compound, space group, case, functional, remark, result
ordered In0.25Al0.75As, P-43m, "Si(As) defect, ordered alloy", HSE06 hybrid DFT, not converged with the cell's size; not checked against measurements, PL band width W(300 K) for electron capture by the 0 state 0.31 eV
one O atom on free-standing graphene with a single C vacancy whose 3 rim atoms are replaced by N, -, at the TS for diffusion through the layer, r2SCAN+rVV10, bonds of the sheet break open, "highest harmonic vibrational frequency of the guest (sheet fixed) 1226 cm^-1; harmonic wavenumber ν̃ of the 2nd highest guest mode (rigid membrane) 650 cm^-1; ν̃ of the 3rd highest guest mode (rigid sheet, harmonic, imaginary as negative) -134 cm^-1"